| formula | space group | case | method | remark | theoretical band gap Eg [eV] |
|---|---|---|---|---|---|
| FeNbSe4 | Cm, #8 | 2D form, 5-layer slab | LDA | doubtful | 0.00 |